Calculated properties

- SiF2 adsorbed on bare Cu(111), coverage 1.14 per nm², intact: rev-vdW-DF2 min. d(Si–Cu), adsorbate Si to surface Cu 2.29 Å
- reaction IrH(PF3)4(g) + 23/2 H2O(g) → Ir(s) + 23/4 O2(g) + 4 PH3(g) + 12 HF(g): rev-vdW-DF2 (remark: this method missed its lab check, putting depositions too far uphill) electronic reaction energy ΔE_r 35.49 eV, reaction free energy at 200 °C with each gas at 1 bar 27.60 eV, reaction free energy at 300 °C with each gas at 1 bar 26.26 eV, reaction free energy at 400 °C with each gas at 1 bar 24.91 eV
- layered hexagonal GaN (layers constrained to be planar) doped with 12.5% Ca on the cation sublattice and charge-compensated by 4.17% vacancies on the N sublattice, fully relaxed, single Ga42Ca6N46 SQS: DFT-LDA (remark: not checked against measurements) a 3.358 Å, unit-cell dimension along the c axis 4.624 Å
- beta-Si3N4 (P6_3/m, No. 176), N_i center, energetically preferred configuration in each charge state: hybrid DFT (HSE06) (remark: not checked against measurements) min eig(P_ij), elastic dipole tensor, q = -1, E_F − E_VBM = 0 (positive for expansion) 0.9 eV, middle principal elastic dipole moment at charge -1, Fermi level at VBM (sign convention: positive expands the crystal) 13.0 eV, most positive principal value of the elastic dipole tensor for charge state -1, Fermi level pinned at the VBM (positive for an expansive defect) 22.2 eV
- reaction Ru(acac)2(CO)* → Ru(acac)(CO)* + acac* on Ru(10-11), acac: acetylacetonate: harmonic transition-state theory on rev-vdW-DF2 (remark: this method missed its lab check on barriers; the barrier may be too low, as DFT didn't follow the whole path) log10 of the forward rate constant in s⁻¹ at 200 °C 7.8, log10 of the forward rate constant in s⁻¹ at 300 °C 8.8, log10 of the forward rate constant in s⁻¹ at 400 °C 9.5, log10 of the reverse rate constant in s⁻¹ at 300 °C, per site at unit coverages 2.0
- InGaZnO4 (amorphous), O atom (bonded to 3 In and 1 Zn; 3.87 Å from the defect) at an O vacancy (charge 0; the missing O was bonded to 1 In and 3 Zn; nearest metals Zn at 1.7 Å, Zn at 1.9 Å, In at 2.0 Å, Zn at 2.5 Å and Ga at 3.5 Å): DFT (r2SCAN) (remark: such values missed their lab check; a learned potential made the glass; it may ionize in a larger cell) nuclear quadrupole coupling constant C_Q of ¹⁷O 3.31 MHz, EFG asymmetry parameter η 0.33
- water-induced splitting of the Si–N linkage of Si(NHSiH3)3-NH2 (a molecular model of silicon nitride) in aqueous media, model with 3 extra explicit waters, reacting associatively in pure water: DLPNO-CCSD(T)/CBS//B3LYP-D4 plus ωB97M-V/SMD solvation (remark: this method missed its lab check; ωB97M-V's Si-N barriers are far below those from measured etch rates) activation free energy at 25 °C (largest rise from the reactants or any earlier minimum) 97.3 kJ mol⁻¹, log10 of the per-bond transition state theory rate in s⁻¹ at 25 °C in pure H2O -4.3
- aqueous cleavage of the Si-O bond of Si(CH3)3-OSi(OH)3 (a cluster model of a silylated oxide or low-k film) by H2O2 (keeping its O-O bond), extra explicit waters: 3, etchant: 1 M, mechanism: associative: LC-ωPBE-D3(BJ)/SMD//B3LYP-D4 (remark: this method missed its lab check; the change with temperature is unreliable) log10 of the Eyring rate constant per bond (s⁻¹) at 80 °C and 1 M etchant -9.7